Calculated properties

When gadolinium bismuthide (GdBi) [P4/mmm] is calculated with r2SCAN meta-GGA, the volume is 29.5 A^3/atom.

When Cu2InBS4 [I-42m] (temperature: 300) is calculated with r2SCAN meta-GGA, the c-axis lattice thermal conductivity at room temperature from the Boltzmann transport equation with r2SCAN is 4.86 W/mK.

We ran r2SCAN+rVV10 on PdIn6Sn2 (010) [C2] and found that its specific surface energy is 0.69 J m-2.

When CuAu-ordered Ga2SbAs [P-4m2] is calculated with r2SCAN+rVV10, the crystal density is 5.49 g/cm³, the formation energy with respect to competing phases is 35 meV per atom and the E_coh per atom is 3.27 eV per atom.

We ran r2SCAN meta-GGA on SrPd3O6 [Cmmm] (remark: without scattering by electrons) and found that its κ_lat along the a axis at room temperature from the phonon Boltzmann equation in r2SCAN is 35.70 W/mK, its lattice thermal conductivity along the b axis at room temperature (BTE, r2SCAN) is 33.51 W/mK, its c-axis lattice thermal conductivity at room temperature from the Boltzmann transport equation with r2SCAN is 36.92 W/mK, its directionally averaged lattice thermal conductivity κ_l at room temperature for a monoisotopic composition (Peierls–Boltzmann equation, r2SCAN) is 36.74 W/mK and its lattice contribution to the thermal conductivity at room temperature, maximized over direction (Boltzmann equation, r2SCAN functional) is 36.92 W/mK.

We ran Boltzmann equation in r2SCAN on La2GeS [I41/amd] (remark: without scattering by electrons; metallic, and in good metals electrons carry most of the heat; the lattice part leaves out scattering by electrons, so may be too high) and found that its anisotropy factor κ_lat(max)/κ_lat(min) at room temperature from the BTE with the r2SCAN meta-GGA is 1.19, its smallest principal value of the lattice thermal conductivity tensor at room temperature from the Boltzmann transport equation with r²SCAN is 8.75 W/mK and its r2SCAN direction-averaged lattice thermal conductivity κ_L at room temperature is 9.88 W/mK.

When Li2BaMg10 (131) [Fmmm] is calculated with r2SCAN meta-GGA, the specific surface energy is 0.67 J m-2.

We ran r2SCAN meta-GGA on SrCd (210) [Pm-3m] and found that its WF is 2.84 eV.

We ran r2SCAN meta-GGA on Sc2Ni4Ga3 (021) [Cmce] (spin polarization neglected) and found that its specific surface energy is 1.66 J m-2.

We ran r2SCAN meta-GGA on Co8Ge (301) [I4/mmm] and found that its WF is 4.92 eV.

We ran DD-RSH-CAM with spin-orbit coupling on BiZn2VO6 [P-1] and found that its offset of the lowest direct gap above the band gap calculated with DD-RSH-CAM is 0.00 eV.

We ran r2SCAN meta-GGA on Y3ZrN4 [Cmmm] and found that its volume is 13.8 A^3/atom.